Computed values

Calculations on an O atom (bonded to 4 In; 3.14 Å from the defect) at interstitial H (charge +1; as a hydroxyl; nearest metals In at 2.5 Å, In at 2.5 Å, In at 2.6 Å, In at 2.7 Å and In at 2.8 Å) in amorphous-phase In2O3 with DFT (r2SCAN) (remark: such values missed their lab check; a learned potential made the glass) yield a ¹⁷O quadrupole coupling constant (C_Q) of 1.85 MHz and an electric field gradient asymmetry parameter of 0.64. Calculations on one Xe atom in vitreous SiO2 (at one cell's bottleneck, in a ring of 7 Si and 7 O atoms, centred 2.19 Å from the nearest atom of the undisturbed glass, closest contact Xe to O 2.71 Å) with r2SCAN+rVV10 (remark: not checked against measurements; a learned potential made the glass) yield an activation energy of permeability (peak of the lowest-barrier path across the glass, gas-phase reference) of 2.65 eV, a migration energy Em (deepest site to the peak of the lowest-barrier path across the glass) of 2.69 eV and a zero-point contribution to the permeation barrier of 0.02 eV.